Calculated properties

GGA-PBEsol predicts that Cu2CdGeSe2Te2 in Fmm2 has a calculated band gap of 0.00 eV. GGA-PBEsol gives Ru7Cu in Cmm2 a density of states within about 0.2 eV of the Fermi level of 0.969 states/eV per atom, a shear modulus (Hill average) of 154.4 GPa, a Young's modulus (Hill average) of 398.7 GPa, a Poisson's ratio (Hill average) of 0.291, a longitudinal speed of sound in a polycrystal of 6.564 km/s and a transverse speed of sound in a polycrystal of 3.563 km/s. HSE12s predicts that TaIr in P4/mmm has a bulk modulus of 310 GPa. PET-OMAD-S+D3(BJ) (machine-learned potential) gives rhombohedral KNbO3 in R3m (+1.5% uniaxial strain along [1-100], other dimensions held) a lowest optical phonon at the zone centre (negative if imaginary) of 162.8 cm⁻¹. PBEsol+DMFT predicts that Pd2PtSn in P4/mmm has a calculated band gap of 0.00 eV. GGA-PBEsol predicts that SrPb3Ga4O10 in P1 has a volume of 13.5 Å³/atom. LDA predicts that SrLa2Hg3 in P4/mmm has a formation energy of -0.60 eV/atom. HISS predicts that ordered Al1.5Ga0.5CO in Fmm2 (remark: doubtful) has a hole mass (harmonic mean over directions) of 0.561 m_e. LDA predicts that MgSc2Au in P4/mmm has a density of states within about 0.2 eV of the Fermi level of 0.904 states/eV per atom and a mean Fermi velocity of 2.851 10⁵ m/s. HSE gives Be4SO3 in P-43m a bulk modulus of 174 GPa. AM05 predicts that HfSiC2 in Pmc21 has a formation energy of -0.13 eV/atom. GGA-PBEsol predicts that CoGa2 in P4/mmm (biaxial ε∥ = +2%, (110) plane) has a resistivity at 300 K of 10.6 μΩ cm. PET-OMat-S (machine-learned potential) predicts that NiSnO3 in R-3 (-1.5% uniaxial strain along [11-20]) (remark: without LO-TO splitting) has a highest zone-center phonon of 602 cm-1. r²SCAN+rVV10 gives TiWC2 in R3m a formation energy of -0.64 eV/atom. r²SCAN gives LaRhAs in I41md a lowest optical phonon at the zone centre (negative if imaginary) of 64.40 cm⁻¹. WC predicts that Ga2AlN2Sb in P3m1 (remark: doubtful: it includes the strain energy of another functional's geometry) has a formation energy of -0.45 eV/atom.